- gallium arsenide, Au interstitial defect (Au_i), M_tot = 1 μ_B at q = 0, M_tot = 0 μ_B at q = -1, metastable state at q = -1: HSE06 (remark: one charge is never the lowest (negative U); such energies were too low in their lab check) vertical photoionization energy (electron release from charge -1) 0.60 eV, vertical emission energy if radiative (hole capture at charge -1) 0.75 eV
- β-Ga2O3 (C2/m), Al on Ga's site next to Be on Ga's site, charge -1, on the Ga site with 6 O at 1.94 to 2.07 Å and the Ga site with 4 O at 1.84 to 1.87 Å: r2SCAN Bader charge of Ga (one atom 4.1 Å from the defect's centre) 1.99 e